{"formula": "ordered Hg0.6Zn0.4Te", "sg": "Cm", "xc": "HSE06 hybrid DFT", "⟨d⟩ from the Te site to its 4 NNs [Å]": 2.771}